indium monosulfide (InS) in P63/mmc, No. 194, nanosheet, 3-layer slab | HSEsol | VBM depth below vacuum 6.52 eV